Calculated properties

NbReS4 [P-1], tantalum incorporated on the niobium sublattice, 1 in every 6 substituted by r2SCAN-L (remark: doubtful: it includes the strain energy of another functional's geometry) -> substitution energy -0.10 eV
TiAgAl2(100) surface [I-4m2], film 3.9 angstroms in thickness by HLE17 -> calculated band gap 0.00 eV
Y2IrRh [Fm-3m] by optB88-vdW -> density of states within about 0.4 eV of the Fermi level 0.420 states/eV per atom
UFe2Si2(100) surface [I4/mmm], film 3.9 angstroms in thickness by DFT (LDA) -> density of states within about 0.2 eV of the Fermi level 0.718 states/eV per atom, largest spin moment on one atom 0.000 μB